Calculated properties

We ran transition-state theory on r²SCAN+rVV10 on the reaction O-H* + Mo(MeCp)(CO)2(NO) → O-Mo(CO)2(NO)* + MeCpH (Mo(MeCp)(CO)2(NO) = dicarbonyl(methylcyclopentadienyl)(nitrosyl)molybdenum) on amorphous SiO2 with 4.1 OH per nm² (1.45 nm² cell, gas at 10 Pa) (remark: this method missed its lab check on sticking probabilities; one patch of a glass that a learned potential made; the slab has a lower form) and found that its Arrhenius activation energy Ea with the adsorbed state as initial state, T = 250 °C is 1.77 eV, its log10 of the first-order pre-exponential factor for reaction of the adsorbed species in s⁻¹ at 250 °C is 14.2, its base-10 logarithm of the unimolecular rate constant from the adsorbed state in s⁻¹ at 250 °C is -2.9, its log10 kr (reverse reaction, kr in s⁻¹) at 250 °C is 3.2 and its lg of the reactive collision probability at the surface at 250 °C is -11.8.